Calculated properties

When YGa2AlN4 (Pmm2) is calculated with DFT (r2SCAN), the volume is 12.5 Å³ per atom.